First-principles data

At the evGW0@PBEsol level, TiSn2O6 (No. 162) shows a calculated energy gap of 4.4 eV.